According to hybrid DFT (HSE06), a (110)-oriented YMnAu4 surface (P4/mmm) (7.5 Å thin film) (remark: doubtful: it includes the strain energy of another functional's geometry) has a specific surface energy of 0.87 J/m2. According to vdW-DF2, substitutional copper on the iron site (CuFe) in Fe2MnSnN (P4/mmm) (1 in every 12 substituted) (remark: doubtful) has an average DOS within approximately ±0.4 eV of the Fermi level of 0.939 states/eV per atom, a spin polarization P close to the Fermi level of -17.82 %, a total magnetization of the cell of 12.72 Bohr magnetons and a maximum atom-resolved spin moment of 1.302 Bohr magnetons. At the SevenNet-0 (machine-learned potential) level, substitutional copper on the iridium site (CuIr) (4-fold site) in Mg2MnIr5B2 (P4/mbm) (1 in every 20 substituted) (remark: not the ground state) shows a substitution energy E_sub of 0.51 eV. At the hybrid DFT (HSE06) level, a neutral thorium-on-palladium antisite defect (ThPd) in Th2Pd2In (P4/mbm) (30-atom host supercell) shows an average DOS within approximately ±0.4 eV of the Fermi level of 0.566 states/eV per atom. According to hybrid DFT (HSE06), substitutional calcium on the potassium site (CaK) in K2Ag2TiSe4 (C222) (1 in every 8 substituted) has a lattice constant a of 6.188 angstrom, a b lattice parameter of 13.59 angstrom, a unit-cell edge length c of 6.139 angstrom, an average of the 18 shortest interatomic distances from the doping site of 3.919 angstrom and a ΔV_atom/V_atom of -0.313 %. According to DD-r2SCANH, Se substituting for O (3-fold site) in HfNb3O6 (R-3) (1 in 24) has a theoretical largest spacing between adjacent energy levels near the Fermi level of 2.208 eV and a theoretical E_LUMO − E_HOMO of 2.208 eV. At the DFT (LDA) level, substitutional bismuth on the silicon site (BiSi) in thortveitite (Sc2Si2O7) (C2/m) (1 in every 8 substituted) shows a total magnetization of the cell of 1 Bohr magnetons and a maximum atom-resolved spin moment of 0.313 Bohr magnetons. According to DFT (r2SCAN), Sn2Ge5 (P1) has an average DOS within approximately ±0.4 eV of the Fermi level of 0.043 states/eV per atom.